Crystal & System & Functional & Smallest N bond length, most stable domain-wall configuration [Å] & AIM charge of N (Bader partitioning) at its optimal site at the domain wall [e] & Shortest nitrogen bond in the energetically preferred domain [Å] & Bader charge on N in the energetically favoured domain [e] \\
\hline
N impurity replacing O at the 180° DW on (100) in the polar o-phase (Pca2_1) of HfO2 & with the tetragonal pattern reversed and the polar layers in register, charge -1, defect at (0.25, 0.75, 0.25) of the non-polar parent's cell, 3-fold O site, one defect per 51 Å² of wall & r²SCAN+rVV10 & 2.00 & -1.72 & 2.00 & -1.70 \\